Relaxed structures from a DFT study of these cases:
- an O vacancy with added F near the interface of amorphous La2O3 on amorphous SiO2
- an O vacancy near the interface of amorphous La2O3 on amorphous SiO2

They can include metastable forms and reference structures, such as a clean host or a free molecule. Learned potentials proposed many of the starting structures, and made any amorphous part.

A periodic cell (FLa36O124Si35, charge -1), relaxed in r2SCAN:
196
Lattice="11 0 0 0 11 0 0 0 26.0342" pbc="T T T"
Si 1.401 3.898 0.009
O 4.753 5.742 0.115
La 4.921 10.538 0.056
O 0.96 8.201 0.327
La 1.343 0.876 0.431
O 5.503 8.212 0.452
O 7.452 10.708 0.594
La 8.763 2.976 0.74
O 9.998 0.391 0.821
O 2.762 3.34 0.778
O 0.151 3.302 0.856
La 10.336 6.448 0.872
O 3.026 10.487 1.085
La 2.849 7.09 1.358
O 6.01 3.281 1.528
O 8.808 4.955 2.178
La 7.232 9.017 2.495
O 5.392 10.647 2.455
La 6.429 5.355 2.649
O 0.926 6.129 2.554
O 9.517 8.292 2.56
O 8.578 2.034 2.833
O 1.284 0.94 2.918
O 4.085 5.758 2.93
La 10.056 0.042 3.268
La 2.698 3.871 3.253
La 6.306 1.643 3.391
O 2.727 8.316 3.369
La 3.147 10.63 3.459
O 6.372 7.496 4.025
O 3.945 2.214 4.145
La 9.57 3.921 4.214
La 0.193 7.576 4.185
O 7.953 10.225 4.431
O 6.875 4.081 4.458
O 0.972 3.717 4.808
La 4.013 7.157 4.948
O 0.341 9.853 4.885
O 10.139 1.663 5.018
O 3.559 4.949 5.607
O 9.958 5.816 5.624
O 6.339 1.481 5.73
La 1.304 1.551 5.659
O 3.027 10.678 5.973
O 1.788 7.366 6.081
La 7.425 8.483 6.08
La 5.312 3.509 6.166
La 8.461 0.951 6.412
La 1.426 5.128 6.738
O 5.262 8.151 6.867
La 1.3 9.463 7.038
O 8.744 3.069 7.553
O 7.37 10.28 7.63
O 1.529 2.758 7.654
La 4.855 10.528 7.685
O 10.575 0.174 7.768
La 8.8 5.582 7.792
O 8.863 7.899 7.844
O 6.264 4.932 8.044
O 5.011 1.994 8.288
O 10.914 5.186 8.594
O 2.796 9.909 8.659
O 2.899 5.372 8.841
La 4.832 6.775 9.026
La 10.583 2.705 9.104
La 7.02 2.917 9.238
La 9.293 9.801 9.176
La 3.163 2.92 9.356
O 5.178 9.108 9.79
O 8.865 1.334 10.043
O 8.54 4.516 10.12
La 1.164 6.027 10.432
O 0.148 8.567 10.529
O 1.129 3.625 10.703
O 2.613 1.191 10.898
La 2.82 9.778 10.878
O 6.123 6.556 11.103
O 3.186 7.248 11.116
O 8.494 9.804 11.431
O 4.147 3.784 11.514
O 6.507 2.381 11.556
La 6.36 8.836 11.679
La 8.029 5.328 12.116
La 8.508 1.125 12.24
Si 5.369 3.154 12.399
O 4.82 10.518 12.423
La 1.977 2.56 12.555
O 10.646 6.228 12.633
La 10.29 8.729 12.658
La 4.244 6.081 12.775
O 0.001 1.416 13.002
O 1.565 9.684 13.086
O 8.839 3.346 13.238
O 5.991 4.422 13.176
O 1.934 5.039 13.177
O 4.601 2.063 13.383
O 8.178 7.578 13.35
Si 4.743 0.457 13.708
Si 0.563 5.604 13.82
O 5.672 7.695 13.882
O 9.505 10.657 14.037
Si 10.599 0.76 14.444
O 3.356 0.18 14.508
Si 2.062 10.185 14.524
O 6.123 0.307 14.592
Si 7.126 7.72 14.587
Si 9.452 3.473 14.718
O 10.752 4.472 14.671
O 0.943 6.822 14.893
O 0.886 0.095 15.218
O 9.95 2.025 15.285
O 3.512 6.331 15.393
O 2.504 8.878 15.393
O 7.367 9.117 15.394
O 8.277 4.07 15.68
O 7.406 6.548 15.677
Si 2.221 7.336 15.745
Si 6.723 10.502 15.886
O 5.628 4.718 16.127
Si 7.223 5.1 16.355
Si 4.23 5.384 16.569
O 7.817 0.39 16.683
O 3.095 4.293 16.944
O 5.47 10.218 16.871
O 2.092 7.276 17.361
O 0.88 3.036 17.753
O 4.504 6.383 17.812
O 7.536 5.137 17.946
Si 8.271 1.158 18.036
O 9.875 1.38 18.108
O 7.503 2.57 18.186
Si 2.366 3.511 18.167
Si 3.359 7.388 18.393
Si 5.203 9.854 18.418
O 3.314 2.239 18.468
O 3.931 8.876 18.483
Si 10.69 2.614 18.785
Si 8.01 3.935 18.945
O 9.642 3.832 18.983
O 6.542 9.141 19.038
O 4.828 0.199 19.232
O 7.891 0.312 19.352
O 2.135 4.458 19.464
Si 3.719 1.27 19.7
O 2.929 6.906 19.843
Si 7.633 9.877 20.002
O 2.403 0.483 20.217
O 0.381 2.186 20.195
O 9.073 9.151 20.23
O 7.333 4.07 20.389
Si 2.652 5.498 20.588
O 4.297 2.202 20.872
Si 1.096 0.999 21.041
O 0.033 10.796 21.104
O 4.023 4.875 21.16
O 0.417 8.207 21.21
Si 10.301 9.381 21.299
O 6.859 10.074 21.401
Si 4.516 3.482 21.838
F 9.266 4.318 21.785
O 1.582 5.903 21.752
Si 7.684 3.9 22.031
Si 1.411 7.452 22.258
O 2.961 8.014 22.291
O 5.982 3.526 22.393
O 1.639 1.498 22.486
O 8.128 2.38 22.6
O 9.606 9.417 22.746
Si 6.365 10.05 22.907
O 3.515 3.3 23.132
O 4.815 9.641 23.133
O 7.5 5.138 23.152
Si 3.941 8.325 23.52
O 6.42 0.51 23.587
Si 2.471 2.172 23.708
O 0.876 7.763 23.75
O 7.244 8.995 23.761
Si 7.591 1.626 23.898
O 9.12 7.098 23.914
Si 8.835 8.67 23.924
O 4.998 7.189 23.977
Si 8.268 5.779 24.379
O 8.823 0.793 24.595
O 1.385 2.978 24.637
O 3.376 1.31 24.746
O 0.988 10.34 24.728
O 3.067 8.667 24.855
Si 1.363 8.826 24.938
O 6.99 2.573 25.047
O 9.206 4.885 25.298
O 7.152 6.428 25.432
O 9.264 9.251 25.372
Si 5.61 6.937 25.487
La 4.884 3.482 25.58
O 1.432 5.478 25.89
Si 8.879 10.767 25.883

A periodic cell (FLa36O124Si35, charge -1), relaxed in r2SCAN:
196
Lattice="11 0 0 0 11 0 0 0 26.0342" pbc="T T T"
Si 1.402 3.926 0.024
O 4.557 5.8 0.002
La 4.897 10.479 0.04
O 5.739 8.112 0.282
O 0.944 8.216 0.327
La 1.361 0.909 0.456
O 7.429 10.861 0.576
O 9.99 0.466 0.828
La 8.739 3.005 0.756
O 2.764 3.399 0.812
O 0.148 3.31 0.853
La 10.338 6.466 0.863
O 3.029 10.467 1.102
La 2.815 7.07 1.357
O 6.099 3.3 1.507
O 8.799 4.998 2.177
O 5.398 10.596 2.441
La 7.255 9.021 2.458
O 0.917 6.126 2.567
O 9.529 8.328 2.565
La 6.455 5.358 2.728
O 1.31 0.96 2.95
O 8.6 2.066 2.851
O 4.104 5.76 2.921
La 10.065 0.06 3.277
La 2.712 3.864 3.286
La 6.339 1.597 3.387
O 2.716 8.316 3.386
La 3.155 10.629 3.475
O 6.394 7.521 4.011
O 4.033 2.232 4.105
La 9.607 3.934 4.214
La 0.205 7.59 4.195
O 7.941 10.273 4.382
O 6.928 4.097 4.509
O 0.988 3.701 4.844
O 0.336 9.864 4.904
O 10.131 1.673 5.03
La 4.016 7.163 4.95
O 3.572 4.947 5.601
O 9.988 5.818 5.629
La 1.272 1.533 5.72
O 6.34 1.472 5.724
O 3.02 10.693 5.984
O 1.805 7.368 6.089
La 7.423 8.527 6.063
La 5.323 3.497 6.171
La 8.462 0.987 6.437
La 1.439 5.131 6.759
O 5.266 8.175 6.853
La 1.302 9.453 7.059
O 8.737 3.095 7.563
O 7.37 10.3 7.632
O 10.586 0.182 7.749
O 1.517 2.772 7.692
La 4.853 10.535 7.703
La 8.805 5.605 7.785
O 8.873 7.924 7.808
O 6.27 4.95 8.054
O 5.011 2.011 8.289
O 10.916 5.213 8.608
O 2.788 9.937 8.676
O 2.904 5.377 8.855
La 4.836 6.78 9.042
La 10.573 2.754 9.143
La 9.295 9.815 9.171
La 7.014 2.949 9.254
La 3.158 2.917 9.386
O 5.176 9.118 9.787
O 8.862 1.349 10.038
O 8.552 4.529 10.132
La 1.175 6.041 10.459
O 0.149 8.58 10.521
O 1.128 3.641 10.728
O 2.608 1.201 10.934
La 2.803 9.789 10.9
O 6.13 6.566 11.105
O 3.194 7.261 11.127
O 8.482 9.815 11.414
O 4.145 3.795 11.526
O 6.499 2.386 11.565
La 6.351 8.848 11.686
La 8.027 5.345 12.131
La 8.505 1.135 12.236
Si 5.364 3.16 12.411
O 4.801 10.517 12.445
La 1.975 2.577 12.596
O 10.652 6.249 12.664
La 10.277 8.739 12.657
La 4.239 6.091 12.807
O 0.009 1.407 13.018
O 1.542 9.648 13.104
O 8.854 3.356 13.227
O 5.992 4.428 13.186
O 1.944 5.064 13.175
O 8.17 7.603 13.344
O 4.59 2.069 13.39
Si 4.695 0.462 13.726
Si 0.58 5.621 13.845
O 5.672 7.694 13.884
O 9.47 10.668 14.02
O 3.28 0.211 14.485
Si 10.577 0.75 14.452
Si 2.026 10.164 14.544
Si 7.124 7.737 14.589
O 6.028 0.298 14.663
Si 9.464 3.477 14.71
O 10.781 4.454 14.665
O 0.968 6.816 14.93
O 0.831 0.049 15.238
O 9.928 2.021 15.285
O 3.538 6.348 15.439
O 2.506 8.881 15.422
O 7.34 9.132 15.394
O 8.295 4.093 15.665
O 7.441 6.573 15.675
Si 2.237 7.337 15.805
Si 6.628 10.466 15.935
O 5.668 4.751 16.155
Si 7.254 5.128 16.354
Si 4.217 5.323 16.581
O 7.707 0.371 16.732
O 3.14 4.12 16.737
O 5.385 10.096 16.904
O 2.072 7.264 17.405
O 1.012 2.751 17.691
O 7.635 5.165 17.939
O 4.39 6.204 17.919
Si 8.243 1.139 18.046
O 9.855 1.289 18.063
Si 2.425 3.467 18.06
O 7.557 2.6 18.178
Si 3.269 7.232 18.542
Si 5.146 9.749 18.47
O 3.467 2.323 18.551
O 3.949 8.701 18.619
Si 10.768 2.481 18.698
O 9.809 3.8 18.795
Si 8.193 3.941 18.848
O 6.555 9.133 19.049
O 2.103 4.63 19.1
O 4.785 0.123 19.252
O 7.825 0.371 19.397
Si 3.783 1.288 19.748
O 2.756 6.784 19.962
Si 7.6 9.913 20.017
O 0.276 2.091 20.182
O 9.058 9.236 20.241
O 2.422 0.577 20.251
O 7.742 4.084 20.391
Si 2.426 5.233 20.643
O 4.477 2.143 20.941
O 4.008 4.866 21.042
Si 1.107 1.029 21.092
O 0.34 8.22 21.19
O 0.07 10.802 21.222
F 1.912 3.75 21.274
Si 10.275 9.418 21.327
O 6.81 10.081 21.412
Si 4.455 3.527 21.796
O 1.515 5.969 21.858
Si 7.524 3.832 21.964
Si 1.387 7.521 22.224
O 2.886 8.215 22.246
O 5.956 3.797 22.335
O 8.137 2.404 22.48
O 1.665 1.462 22.559
O 8.172 5.048 22.801
O 9.541 9.405 22.763
Si 6.332 10.117 22.918
O 3.65 3.253 23.199
O 4.779 9.756 23.189
O 6.45 0.599 23.549
Si 3.879 8.422 23.473
Si 2.514 2.183 23.737
O 0.847 7.853 23.733
O 4.915 7.238 23.834
O 7.187 9.064 23.798
Si 7.633 1.69 23.855
Si 8.771 8.725 23.974
O 9 7.149 24.09
Si 8.318 5.681 24.276
O 8.855 0.881 24.572
O 1.436 3.023 24.646
O 3.388 1.321 24.816
O 0.968 10.386 24.786
O 7.052 2.742 24.905
O 3.055 8.706 24.861
Si 1.342 8.864 24.944
O 6.862 5.943 24.992
O 9.224 4.893 25.306
Si 5.539 6.853 25.307
O 9.219 9.339 25.4
La 4.901 3.527 25.622
O 1.389 5.507 25.904
Si 8.868 10.866 25.884

A periodic cell (FLa36O124Si35, charge -1), relaxed in HSE06:
196
Lattice="11 0 0 0 11 0 0 0 26.0342" pbc="T T T"
Si 1.396 3.916 0.022
La 4.897 10.467 0.068
O 5.701 8.123 0.284
O 0.976 8.197 0.312
La 1.359 0.918 0.454
O 7.434 10.833 0.598
La 8.741 3.023 0.764
O 0.138 3.267 0.811
O 2.747 3.396 0.832
O 9.995 0.442 0.858
La 10.338 6.481 0.869
O 3.031 10.509 1.114
La 2.814 7.041 1.362
O 6.099 3.321 1.525
O 8.819 4.968 2.199
O 9.493 8.237 2.526
La 7.26 9.029 2.49
O 5.397 10.615 2.457
O 0.926 6.158 2.566
La 6.476 5.365 2.745
O 8.601 2.073 2.858
O 4.114 5.732 2.924
O 1.319 0.976 2.968
La 10.083 0.085 3.291
La 2.727 3.863 3.303
La 6.337 1.609 3.372
O 2.791 8.313 3.362
La 3.138 10.609 3.465
O 6.373 7.525 4.016
O 4.073 2.278 4.125
La 9.575 3.912 4.232
La 0.155 7.563 4.185
O 7.974 10.231 4.389
O 6.946 4.156 4.53
O 0.982 3.707 4.841
O 0.379 9.82 4.815
La 3.998 7.131 4.934
O 10.136 1.658 5.049
O 3.552 4.93 5.608
O 9.977 5.807 5.635
O 6.413 1.521 5.677
La 1.279 1.568 5.71
O 1.773 7.346 6.049
O 3.004 10.749 5.988
La 5.327 3.492 6.145
La 7.342 8.536 6.078
La 8.473 0.96 6.46
La 1.417 5.138 6.751
O 5.193 8.181 6.858
La 1.318 9.452 6.993
O 8.717 3.078 7.562
O 7.303 10.303 7.62
O 1.447 2.766 7.708
La 4.809 10.525 7.728
O 10.526 10.957 7.674
La 8.774 5.583 7.757
O 8.704 7.865 7.826
O 6.256 4.932 8.059
O 4.978 2.019 8.255
O 10.893 5.241 8.602
O 2.76 9.894 8.677
O 2.892 5.399 8.839
La 4.818 6.776 9.045
La 9.252 9.732 9.149
La 6.992 2.933 9.221
La 10.532 2.858 9.192
La 3.131 2.937 9.354
O 5.14 9.137 9.814
O 8.879 1.351 10.003
O 8.553 4.487 10.12
La 1.163 6.083 10.444
O 0.023 8.469 10.492
O 1.135 3.672 10.72
O 2.629 1.213 10.895
La 2.867 9.814 10.889
O 6.122 6.566 11.089
O 3.189 7.255 11.125
O 8.447 9.813 11.398
O 6.492 2.366 11.528
O 4.144 3.781 11.494
La 6.352 8.833 11.691
La 8.007 5.329 12.1
La 8.519 1.14 12.18
Si 5.361 3.141 12.374
O 4.829 10.506 12.456
La 1.988 2.584 12.559
La 10.25 8.722 12.627
O 10.685 6.253 12.658
La 4.238 6.074 12.787
O 0.025 1.442 12.992
O 5.989 4.414 13.136
O 1.523 9.642 13.053
O 8.838 3.361 13.203
O 1.962 5.047 13.188
O 8.173 7.575 13.334
O 4.588 2.062 13.364
Si 4.688 0.461 13.725
Si 0.594 5.611 13.84
O 5.684 7.658 13.864
O 9.475 10.688 13.942
O 3.251 0.206 14.435
Si 10.575 0.761 14.404
Si 2.003 10.152 14.494
O 10.776 4.444 14.637
Si 7.128 7.726 14.579
O 5.987 0.313 14.7
Si 9.457 3.478 14.681
O 0.973 6.787 14.942
O 0.811 0.033 15.191
O 9.914 2.017 15.246
O 7.327 9.147 15.344
O 3.546 6.348 15.436
O 2.489 8.871 15.37
O 8.3 4.109 15.641
O 7.453 6.593 15.693
Si 2.242 7.335 15.794
Si 6.627 10.465 15.937
O 5.686 4.771 16.155
Si 7.273 5.138 16.355
Si 4.23 5.332 16.58
O 7.718 0.369 16.719
O 3.169 4.119 16.74
O 5.416 10.069 16.927
O 2.09 7.29 17.393
O 1.031 2.754 17.683
O 7.663 5.154 17.937
O 4.396 6.216 17.912
Si 8.264 1.135 18.031
O 9.874 1.29 18.047
Si 2.447 3.46 18.055
O 7.584 2.595 18.184
O 3.474 2.301 18.533
Si 3.276 7.238 18.538
Si 5.164 9.739 18.491
O 3.962 8.7 18.635
Si 10.79 2.476 18.688
O 9.835 3.793 18.79
Si 8.223 3.935 18.85
O 2.134 4.615 19.102
O 6.563 9.119 19.083
O 4.8 0.118 19.256
O 7.848 0.354 19.37
Si 3.796 1.285 19.741
O 2.753 6.78 19.948
Si 7.622 9.912 20.02
O 0.302 2.08 20.168
O 9.079 9.238 20.24
O 2.442 0.575 20.257
O 7.792 4.082 20.398
Si 2.432 5.237 20.643
O 4.483 2.156 20.921
O 4.008 4.869 21.049
Si 1.128 1.029 21.093
O 0.362 8.234 21.183
O 0.086 10.81 21.226
F 1.897 3.775 21.283
Si 10.295 9.425 21.323
O 6.848 10.114 21.416
Si 4.47 3.531 21.786
O 1.533 5.989 21.855
Si 7.547 3.845 21.969
Si 1.412 7.54 22.214
O 2.906 8.235 22.23
O 5.976 3.803 22.3
O 8.153 2.428 22.518
O 1.687 1.467 22.558
O 8.171 5.067 22.813
O 9.559 9.411 22.756
Si 6.357 10.13 22.915
O 3.681 3.243 23.192
O 4.804 9.77 23.171
Si 3.894 8.448 23.458
O 6.477 0.603 23.561
Si 2.538 2.187 23.735
O 0.877 7.876 23.72
O 4.914 7.256 23.826
O 7.205 9.067 23.784
Si 7.633 1.712 23.884
Si 8.787 8.737 23.966
O 9.021 7.163 24.088
Si 8.316 5.709 24.283
O 8.851 0.923 24.628
O 1.465 3.036 24.636
O 3.398 1.336 24.828
O 3.074 8.745 24.843
O 0.977 10.391 24.811
O 7.026 2.751 24.929
Si 1.365 8.872 24.942
O 6.868 5.995 24.994
O 9.199 4.921 25.331
Si 5.526 6.871 25.3
O 9.228 9.36 25.385
La 4.884 3.527 25.66
O 1.373 5.493 25.93
Si 8.869 10.868 25.907
O 4.553 5.801 26.011
